Calculated properties

With GGA-PBEsol, we obtain for the (11-20) surface of ScAl3N4 in P3m1 (8.0 Å film) an electron affinity of 2.5 eV.
Calculations on Hg substituting for Ga (site 3 of 4) in Ga4Te2SeS in P3m1 (25% Hg) with revTPSS yield a computed gap between filled and empty levels of 0.000 eV.